First-principles data

[HSE06 at r2SCAN's lattice] aluminum arsenide (AlAs), carbon dopant on an arsenic site paired with a tellurium dopant on an arsenic site (CAs–TeAs), charge 0, Cs symmetry, local vibrational mode: the highest of 13 found about its light atoms, mainly a stretch of Al-C (remark: further local modes may be missing): harmonic mode frequency ω (64-site supercell, Brillouin zone sampled at one point) = 645 cm-1
[RPBE at r2SCAN's lattice] monoclinic HfO2 (P21/c), Mg on Hf's site next to S on O's site, charge +2, at a 3-fold site of O, C1 symmetry, local vibrational mode: the 2nd highest of 2, mainly a stretch of O-S (remark: its lab check passed, but had no case like this; may lie within the host's longitudinal optical band): harmonic frequency ω = 808 cm-1
[DFT-PBEsol] (0001) face of beta-Si3N4 carrying 6.0 NH2 sites and 6.0 NH sites per nm², band of the bend of NH bonded to Mo and N (mixed with the motion of the slab's own bonds; the lower in wavenumber of 2 such; 2 modes per cell) at the reacting site after the step N-MoF5* + N2H4 → N-MoF4(NHNH2)* + HF (earlier: MoF6 binds at N-H and loses F as HF; one surface proton had also moved), A_cell = 1.5 nm² (remark: such values missed their lab check in r2SCAN+rVV10; the product may have lower forms; less sure, as it couples to atoms that were held): ω_harm (intensity-weighted mean) = 673 cm-1
[PBEsol at r2SCAN's lattice] hexagonal lanthanum oxide (P-3m1), aluminum dopant on a lanthanum site paired with a nitrogen dopant on an oxygen site (AlLa–NO), charge +2, at a 4-fold site of O, C1 symmetry, local vibrational mode: the highest of 5, mainly a stretch of O-N (remark: its lab check passed, but had no case like this): harmonic frequency ω = 1048 cm-1
[PBEsol at r2SCAN's lattice] aluminum nitride (AlN), boron dopant on an aluminum site paired with a calcium dopant on an aluminum site (BAl–CaAl), charge 0, Cs symmetry, local vibrational mode: the highest of 2, mainly a stretch of N-B: harmonic frequency ω = 1125 cm-1
[DFT-PBEsol] alpha-cristobalite SiO2 (101) surface carrying 4.9 × 10¹⁴ single silanols/cm², band of the rock of NH2 bonded to N and Ru (mixed with the twist of NH2 bonded to N and Ru; one mode per cell) at the reacting site after the step O-Ru(EtCp)* + N2H4 → O-Ru(NHNH2)* + EtCpH (earlier: Ru(EtCp)(dmpd) binds at O-H and loses dmpd as Hdmpd; dmpd = 2,4-dimethylpentadienyl), A_cell = 1.6 nm² (remark: such values missed their lab check in r2SCAN+rVV10; the product may have lower forms; less sure, as it couples to atoms that were held): harmonic frequency ω = 641 cm-1
[RPBE at r2SCAN's lattice] wurtzite GaN (P63mc), Zn on Ga's site next to interstitial Be, charge +1, Cs symmetry, local vibrational mode: the highest of 7: harmonic frequency ω = 893 cm-1
[r2SCAN+rVV10] amorphous InGaZnO4 slab bearing 6.9 OH per square nanometer of surface, band of the Zr-O stretch of O bonded to two Zn and Zr (one mode per cell) at the reacting site before the step O-ZrCl3* + H2O → O-ZrCl2(OH)* + HCl (earlier: ZrCl4 binds at O-H and loses Cl as HCl), A_cell = 1.2 nm² (remark: such values missed their lab check in r2SCAN+rVV10; one small patch, and a learned potential made the glass; other bonds also changed, which the equation doesn't show): harmonic frequency ω = 698 cm-1, harmonic vibrational frequency upon H-to-D isotopic substitution = 693 cm-1
[DFT-r2SCAN] tetragonal SrTiO3 (I4/mcm), Na on Sr's site next to interstitial H, charge 0, C1 but nearly Cs symmetry, local vibrational mode: the only one, mainly a stretch of O-H (remark: the perfect host has unstable modes in r2SCAN): harmonic frequency ω = 3744 cm-1, harmonic vibrational frequency of the deuterated defect (H → D) = 2723 cm-1, harmonic vibrational frequency with ¹⁸O substituted for ¹⁶O at an O site 0.96 Å from the defect H atom = 3733 cm-1
[r2SCAN+rVV10] bare tungsten (110) substrate, band of the antisymmetric C-H stretch of CH3 bonded to N (mixed with the C-H stretch of CH3 bonded to Si and W; 2 modes per cell) at the reacting site after the step SiMe3(NMe2) → SiMe3* + NMe2*, A_cell = 1.1 nm² (remark: such values missed their lab check in r2SCAN+rVV10; the product may have lower forms): ω_harm (intensity-weighted mean) = 3025 cm-1, anharmonic wavenumber ν̃_anh (Morse approximation) = 2870 cm-1, harmonic vibrational frequency upon H-to-D isotopic substitution = 2242 cm-1
[DFT-PBEsol] Ru(0001) with hcp-site O at one-quarter-monolayer coverage in a (2×2) arrangement, band of the antisymmetric Ti-N stretch of N bonded to two C and Ti (mixed with the rock of CH3 bonded to N; one mode per cell) at the reacting site after the step Ti(NMe2)4 → Ti(NMe2)3* + NMe2*, A_cell = 1.0 nm² (remark: such values missed their lab check in r2SCAN+rVV10; the product may have lower forms): harmonic frequency ω = 546 cm-1
[rev-vdW-DF2] bare molybdenum (110) substrate, band of the antisymmetric C-H stretch of CH3 bonded to three Mo (the lower in wavenumber of 2 such; one mode per cell) at the reacting site after the step NMe2* → NMe* + CH3* (earlier: NMe2 is adsorbed alone), A_cell = 1.1 nm² (remark: such values missed their lab check in r2SCAN+rVV10; the product may have lower forms): harmonic frequency ω = 2683 cm-1
[HSE06 at r2SCAN's lattice] zinc oxide (ZnO), nitrogen dopant on an oxygen site paired with an interstitial lithium atom (N_O–Li_i), charge 0, Cs symmetry, local vibrational mode: the highest of 6, shared by the defect's Li and N (remark: its lab check passed, but had no case like this): harmonic frequency ω = 686 cm-1
[DFT-r2SCAN] molybdenite (molybdenum disulfide) (P6_3/mmc), nitrogen dopant on a sulfur site paired with a niobium dopant on a molybdenum site (NS–NbMo), 2H polytype, at the measured lattice, charge -1, Cs symmetry, local vibrational mode: the 2nd highest of 4: harmonic frequency ω = 576 cm-1, harmonic wavenumber after ¹⁴N → ¹⁵N isotopic substitution at the defect N atom = 558 cm-1
[rev-vdW-DF2] 4H-SiC(0001), with one OH on each top Si atom, band of the Si-O stretch of OH bonded to Si (the higher in wavenumber of 2 such; one mode per cell), 1.0 nm² cell (remark: an idealized termination): harmonic frequency ω = 910 cm-1
[HSE06 at r2SCAN's lattice] HfZrO4 (Pc), Al on Hf's site next to C on O's site, polar orthorhombic phase, Hf and Zr in alternate (001) planes, charge +3, at a 3-fold site of O, C1 symmetry, local vibrational mode: the highest of 3 (remark: its lab check passed, but had no case like this): harmonic frequency ω = 1428 cm-1
[RPBE at r2SCAN's lattice] sapphire (alumina), carbon dopant on an aluminum site paired with a magnesium dopant on an aluminum site (CAl–MgAl), charge +3, C1 symmetry, local vibrational mode: the highest of 3, mainly a stretch of O-C (remark: its lab check passed, but had no case like this; the ground state's spin is unsure): harmonic frequency ω = 1429 cm-1
[DFT-r2SCAN] cubic scandium oxide (Ia-3), nitrogen dopant on an oxygen site (NO), charge +4, C1 symmetry, local vibrational mode: the 2nd highest of 2, an asymmetric O-N-O stretch (remark: its lab check passed, but had no case like this): harmonic frequency ω = 947 cm-1, harmonic wavenumber after ¹⁴N → ¹⁵N isotopic substitution at the defect N atom = 928 cm-1
[r2SCAN+rVV10] Ge(100)-(2×1) surface made up of H–Ge–Ge–SH dimers with all SH groups on one side of the row, band of the S-H stretch of SH bonded to Ge and Hf (one mode per cell) at the reacting site after the step S-H* + HfCl4 → S-HfCl3* + HCl, A_cell = 1.3 nm² (remark: the product may have lower forms): harmonic frequency ω = 2635 cm-1, anharmonic wavenumber ν̃_anh (Morse approximation) = 2527 cm-1, harmonic vibrational frequency upon H-to-D isotopic substitution = 1892 cm-1
[DFT-PBEsol] H-terminated Si(110) (apart from the reaction site), band of the twist of SiH2 bonded to Ge and Si (mixed with the rock of SiH3 bonded to Si; one mode per cell) at the reacting site after the step Si2H6(g) → Si2H5* + H* (at two bonded surface atoms (bare Si and bare Ge)), A_cell = 1.3 nm² (remark: the product may have lower forms): harmonic frequency ω = 660 cm-1
[r2SCAN+rVV10] ZrO2(-111) (monoclinic, clean surface), band of the rock of CH3 bonded to N (mixed with the antisymmetric N-C stretch of CH3 bonded to N; the 3rd highest in wavenumber of 3 such; one mode per cell) at the reacting site after the step SiMe3(NMe2) → SiMe3* + NMe2*, A_cell = 1.3 nm² (remark: such values missed their lab check in r2SCAN+rVV10; the product may have lower forms): harmonic frequency ω = 1042 cm-1, harmonic vibrational frequency upon H-to-D isotopic substitution = 820 cm-1
[DFT-r2SCAN] cubic yttrium oxide (Ia-3), silicon dopant on an yttrium site paired with an oxygen interstitial (Si_Y–O_i), charge -1, C1 symmetry, local vibrational mode: the 3rd highest of 5 found about its light atoms, mainly a stretch of O-Si (remark: its lab check passed, but had no case like this): harmonic frequency ω = 874 cm-1, ω_harm (defect ²⁸Si → ³⁰Si) = 862 cm-1, harmonic vibrational frequency with ¹⁸O substituted for ¹⁶O at an O site 1.65 Å from the defect Si atom = 853 cm-1
[rev-vdW-DF2] bare Cu(111), band of the symmetric Cu-O stretch of O bonded to three Cu and Ru (2 modes per cell) at the reacting site after the step RuO4 → RuO3* + O*, 0.9 nm² cell (remark: such values missed their lab check in r2SCAN+rVV10; the product may have lower forms): ω_harm (intensity-weighted mean) = 334 cm-1
[r2SCAN+rVV10] bare aluminum (111) substrate, band of the bend of CH bonded to two C and Ru (the 5th highest in wavenumber of 6 such; 2 modes per cell) at the reacting site after the step RuCp2 → Ru(C5H5)* + C5H5*, A_cell = 1.1 nm² (remark: such values missed their lab check in r2SCAN+rVV10; the product may have lower forms): ω_harm (intensity-weighted mean) = 888 cm-1